Pb3Si5 [I-42m], on the lattice of Sn3Si5 | GW (G0W0@r2SCAN) | calculated bandgap: 0.52 eV
TiPdCuIn [F-43m] | hybrid DFT (HSE06) | calculated bandgap: 0.00 eV
Ta5Pt [Cmmm] | HSE12s (remark: without LO-TO splitting) | top zone-centre optical mode: 188 cm^-1
BaSrMgP2 [Cmc2_1] | mBEEF (remark: doubtful: it includes the strain energy of another functional's geometry) | E_form: -1.22 eV/atom
AuGeTe4 [C2/m], -2.4% (010) biaxial strain | MACE-MPA-0 (machine-learned potential) | lowest Γ-point phonon frequency excluding acoustic modes (imaginary reported as negative): -44.16 cm^-1
LaCdSi2 [P-3m1] | PET-MAD-S 1.6 (machine-learned potential) | mean atomic volume: 23.4 A^3/atom
YZnGa [P63mc] | hybrid DFT (HSE06) | second-order elastic constant C33: 125.8 GPa | second-order elastic constant C44: 77.36 GPa | Poisson's ratio (Hill): 0.172 | longitudinal wave velocity of the polycrystalline aggregate: 5.159 km/s | transverse wave speed cT in a polycrystalline solid: 3.247 km/s | θD^el: 390.4 K
TiVGe2Si2 [C2] | hybrid DFT (HSE06) | calculated bandgap: 0.00 eV
TaV3In2C2 [P3m1] | PET-MAD-S 1.6 (machine-learned potential) | E_form: -0.47 eV/atom
Be4Te3O [P-43m] | MACE-MPA-0 (machine-learned potential) | transverse wave speed cT in a polycrystalline solid: 2.586 km/s | θD^el: 332.2 K
Ti2Ru [P-3m1] | DFT (PBEsol) | magnetic moment per atom: 0.25 μB per atom
MgNi2Al [P4/mmm], +2.25% uniaxial deformation along [110] | hybrid DFT (HSE06) | calculated bandgap: 0.00 eV
Sc2Se2Te [Immm] | DFT (r2SCAN) | calculated bandgap: 1.01 eV
SrCaAuP [F-43m] | DFT (PBEsol) | bulk modulus K: 55 GPa
CoPt2Pd2 [I4mm], in the CoPt2Ni2 lattice | DFT (r2SCAN) (remark: doubtful) | lowest Γ-point phonon frequency excluding acoustic modes (imaginary reported as negative): 100.1 cm^-1
TiNbRu2 [P4/mmm] | hybrid DFT (HSE06) | second-order elastic constant C13: 175.3 GPa | second-order elastic constant C33: 418.2 GPa | second-order elastic constant C44: 102.0 GPa | Poisson's ratio (Hill): 0.313 | longitudinal wave velocity of the polycrystalline aggregate: 6.466 km/s | transverse wave speed cT in a polycrystalline solid: 3.372 km/s
Ag2CuAl3 [Pm] | DFT-LDA | mean density of states in a window of roughly ±0.2 eV centred on EF: 0.314 states/eV per atom
GaAlSeS [P3m1], -2% (0001) biaxial strain | PET-OMAD-S+D3(BJ) (machine-learned potential) | energy relative to the unstrained structure: 7.025 meV atom⁻¹ | average in-plane stress (tensile positive): -2.711 GPa
ordered CdS0.25Se0.75 [R3m], -2% (0001) biaxial strain | PET-OMat-S (machine-learned potential) | lowest Γ-point phonon frequency excluding acoustic modes (imaginary reported as negative): 27.84 cm^-1
Zr2TiAg3Zn3In3 [Cmm2] | SOGGA | E_form: -0.20 eV/atom
TiNbV4 [F-43m] | HSE12s | lowest Γ-point phonon frequency excluding acoustic modes (imaginary reported as negative): 66.55 cm^-1
ScAg3As2O8 [C2/m] | LAK (remark: doubtful: it includes the strain energy of another functional's geometry) | E_form: -1.63 eV/atom
A15 Nb3Ir | hybrid DFT (HSE06) (remark: without LO-TO splitting) | top zone-centre optical mode: 333 cm^-1
MgCdSnS3 [P3m1], +0.5% (11-20) biaxial strain | PET-OMat-S (machine-learned potential) | lowest Γ-point phonon frequency excluding acoustic modes (imaginary reported as negative): 57.03 cm^-1
ZrTi2VGe2 [P4mm] | rSCAN | mean density of states in a window of roughly ±0.2 eV centred on EF: 0.878 states/eV per atom
TiCu2 [P4/nmm] | DFT (PBEsol) | lowest Γ-point phonon frequency excluding acoustic modes (imaginary reported as negative): 132.1 cm^-1
Mg2In3GaO8 [R-3m] | PET-OMAD-S (machine-learned potential) | second-order elastic constant C44: 54.48 GPa | Poisson's ratio (Hill): 0.325 | longitudinal wave velocity of the polycrystalline aggregate: 6.204 km/s | transverse wave speed cT in a polycrystalline solid: 3.158 km/s | θD^el: 457.1 K
CaPt3B [P4mm] | hybrid DFT (HSE06) | lowest Γ-point phonon frequency excluding acoustic modes (imaginary reported as negative): 91.59 cm^-1
NaAg2AlCl6 [R3] | DFT (PBEsol) | static dielectric constant: 9.4
4H-silicon carbide, under biaxial strain of +1% in the (10-10) plane, other dimensions fixed | DFT (r2SCAN) | energy relative to the unstrained structure: 3.751 meV atom⁻¹ | average in-plane stress (tensile positive): 5.777 GPa
Zn2NiCu [P4/mmm] | DFT (PBEsol) | E_form: -0.18 eV/atom
VRuAu2 [P4/mmm] | DFT (r2SCAN) (remark: doubtful) | c lattice constant: 4.176 Å | mass density: 14.56 g/cm³ | average distance d_avg from Au to the 12 nearest atoms: 2.806 Å